DFT results

CoAg (Cmmm) | r²SCAN | magnetization M: 0.96 μB/atom
TiSeTe, 2D sheet, lattice fixed to that of ZrSeTe | GGA-PBE | E<sub>vac</sub> − E<sub>VBM</sub>: 4.97 eV